SiI3 adsorbed on Mo/Si-terminated tetragonal MoSi2(110) was studied in rev-vdW-DF2, where its net adsorbate charge (Bader partitioning of the electron density) equals -0.50 e, its work function shift on adsorption at 1 adsorbate per 1.25 nm² equals 0.39 eV and its upper end of the adsorbate's harmonic vibrational spectrum equals 372 cm⁻¹.

AlH3(N(CH3)3) adsorbed on Ru(0001) precovered with 9.8 O per nm² (1.02 nm² cell) was studied in rev-vdW-DF2 (remark: it may split as it lands), where its net adsorbate charge (Bader partitioning of the electron density) equals 0.90 e, its adsorption-induced work function change equals -2.78 eV and its upper end of the adsorbate's harmonic vibrational spectrum equals 3041 cm⁻¹.

Rh(ads) on Rh(211) (O precoverage: 15.0 atoms per nm²) (in-plane cell area 1.07 nm²) was studied in rev-vdW-DF2 (remark: the surface itself rearranges; the layer rearranges into a higher form than its reference, and a lower one may exist; the search may have missed a lower arrangement of the layer), where its net adsorbate charge (Bader partitioning of the electron density) equals 0.82 e, its adsorption-induced work function change equals 0.05 eV and its upper end of the adsorbate's harmonic vibrational spectrum equals 272 cm⁻¹.

IrCl₃ on Al/Ir(111) at an Al precoverage of 11.6 atoms/nm² (slab cell with a surface area of 1.03 nm²) was studied in rev-vdW-DF2 (remark: an adsorbed state may be short-lived; it may split as it lands; the search may have missed a lower arrangement of the layer), where its net adsorbate charge (Bader partitioning of the electron density) equals -2.83 e, its adsorption-induced work function change equals 1.13 eV and its upper end of the adsorbate's harmonic vibrational spectrum equals 312 cm⁻¹.

Within rev-vdW-DF2, CH3 adsorbed on Si-terminated NiSi2(111) precovered with 3.5 CH3 per nm² (in-plane cell area 1.15 nm²) is found to have a net adsorbate charge (Bader partitioning of the electron density) of -0.63 e, an adsorption-induced work function change of -0.03 eV and an upper end of the adsorbate's harmonic vibrational spectrum of 3024 cm⁻¹.

adsorbed cyclo[C(CH$_3$)(SiH$_2$)CHCHCHCH] on Si-terminated ZrSi$_2$(021) (lattice setting c < a < b) was studied in rev-vdW-DF2, where its net adsorbate charge (Bader partitioning of the electron density) equals -1.01 e, its work function shift on adsorption at 1 adsorbate per 0.92 nm² equals -0.98 eV and its upper end of the adsorbate's harmonic vibrational spectrum equals 3114 cm⁻¹.

Ge(100)-(2×1) with one OH and one H on each dimer (OH all on the same side of the row) and adsorbed GeH$_4$ (0.78 intact molecules per nm²) was studied in r²SCAN+rVV10, where its Bader net charge on the adsorbed molecule or its fragments equals 0.01 e and its VL shift upon adsorption equals 0.01 eV.

HCOOH adsorbed on OH/H$_2$O-terminated GaN(0001), 3 OH and 1 H$_2$O per 4 top Ga atoms (0.95 intact molecules per nm²) was studied in r²SCAN+rVV10 (remark: the slab has an unscreened polarization field; the surface is metastable, as it has a lower form), where its Bader net charge on the adsorbed molecule or its fragments equals -0.03 e and its VL shift upon adsorption equals -0.05 eV.